At the DFT-r2SCAN level, zincblende BeS in F-43m, no. 216 ((110) biaxial strain, ε = +2%) shows a calculated lowest direct bandgap of 5.887 eV.
At the MS-B86bl level, HfZrGeP in R3m, no. 160 shows a DOS within ~0.2 eV of EF of 0.753 states/eV per atom and a mean carrier speed at the Fermi energy of 3.357 10⁵ m/s.
At the PBEsol0 level, Cd2Hg2ZnS5 in I-4m2, no. 119 shows a volume per atom of 23.6 A^3/atom.
According to DFT-PBEsol, Ru2CuNi in P4mm, no. 99 (with the lattice vectors of Ru2PtNi) has a ρλ figure of merit for basal-plane transport of 5.429 10⁻¹⁶ Ω m² and a ρλ figure of merit for c-axis transport of 10.02 10⁻¹⁶ Ω m².
According to DFT-r2SCAN, Ge7C3 in Imm2, no. 44 has a formation energy from the elements of 0.53 eV atom⁻¹.
At the MS0 level, InAl2GaP2Sb2 in Pm, no. 6 shows a formation energy from the elements of -0.32 eV atom⁻¹.
According to DFT-HSE06, AuCuIn2Te4 in I-42m, no. 121 has an effective mass of electrons of 0.04 m_0.
At the PET-MAD-S 1.6 (machine-learned potential) level, SrPt2Zn3 in P6/mmm, no. 191 (under +2.25% shear between [11-20] and [1-100]) (remark: without LO-TO splitting) shows a highest-frequency Γ mode without LO–TO splitting of 227 cm^-1.
According to DFT-r2SCAN, Li5HF4 in R-3m has a min. optical phonon freq. at Γ (imag. as negative) of 114.0 cm^-1, a direction-averaged optical dielectric constant of 2.236, a polarization-averaged long-wavelength refractive index of 1.495 and a linear birefringence (e-ray index minus o-ray index) of -0.040.
At the DFT-PBEsol level, TiVNi in I4mm shows a DOS within ~0.2 eV of EF of 1.087 states/eV per atom, a mean carrier speed at the Fermi energy of 2.345 10⁵ m/s, a VRH shear modulus G of 45.40 GPa, a Young's modulus E in the Hill approximation of 125.2 GPa, a stiffness matrix element C11 of 235.5 GPa and a stiffness matrix element C12 of 99.67 GPa.
According to PET-OMat-S (machine-learned potential), BaSc2Ag3 in P4/mmm (remark: without LO-TO splitting) has a highest-frequency Γ mode without LO–TO splitting of 187 cm^-1.
At the evGW@r²SCAN level, Sc2InN3 in P-3m1 (-3.6% biaxial strain in the (0001) plane, other dimensions held) shows a calculated band gap of 2.17 eV.
At the PET-OMat-S (machine-learned potential) level, In3Al4P4As3 in R3m, no. 160 (remark: without LO-TO splitting) shows a highest-frequency Γ mode without LO–TO splitting of 435 cm^-1.
At the DFT (LDA) level, CsK2I3 in P-3m1, no. 164 shows a stiffness matrix element C13 of 13.01 GPa, a stiffness matrix element C33 of 20.11 GPa, a stiffness matrix element C44 of 12.95 GPa, a Hill-averaged Poisson ratio of 0.302, a longitudinal wave speed cL in a polycrystal of 2.545 km s⁻¹ and a speed of sound (shear waves, polycrystal) of 1.357 km s⁻¹.
According to DFT (LDA), InGe in Fd-3m, no. 227 has a volume per atom of 21.3 A^3/atom.
According to r²SCAN+SOC, Ag5Sn in C2 (-1% biaxial strain in the (100) plane) has a DOS within ~0.2 eV of EF of 0.274 states/eV per atom.